Simulation summary

## Ga<sub>2</sub>Ir<sub>7</sub>Sr<sub>3</sub> [No. 166]
r²SCAN results
shortest Ir–Ga bond length: 2.53 Å
Ir–Ir nearest-neighbor distance: 2.68 Å
shortest Sr–Ir bond length: 3.13 Å
shortest Sr–Ga bond length: 3.20 Å